Simulation summary

We ran DFT-HSE06 on Mg3BeTe4 in P-43m and found that its volumetric mass density is 4.019 g cm⁻³, its average nearest-neighbor distance ⟨dNN⟩ is 2.603 angstrom, its unit-cell parameter a is 6.255 angstrom and its average distance from the Be site to its 4 nearest neighbors is 2.492 angstrom.
When Ag1 Ni1 P1 in No. 129 is calculated with DFT-r2SCAN, the volumetric mass density is 7.633 g cm⁻³, the average nearest-neighbor distance ⟨dNN⟩ is 2.356 angstrom, the unit-cell parameter a is 3.800 angstrom, the unit-cell edge length c is 5.953 angstrom and the average distance from the Ag site to its 9 nearest neighbors is 2.831 angstrom.